First-principles data

α-cristobalite SiO₂(101) slab bearing 4.9 single silanols (≡Si-OH) per square nanometer of surface, band of the Hf-O stretch of OH bonded to Hf (mixed with the motion of the slab's own bonds; the highest in wavenumber of 3 such; one mode per cell) at the reacting site before the step Hf-O-H* + GaMe3 → Hf-O-GaMe2* + CH4 (earlier: HfCl4 binds at O-H and loses Cl as HCl, then H2O replaces the grafted group's Cl with OH, releasing HCl (three times)), cell covering 1.6 square nanometres by r2SCAN+rVV10 (remark: less sure, as it couples to atoms that were held) -> contrib. of named motion to band 75 %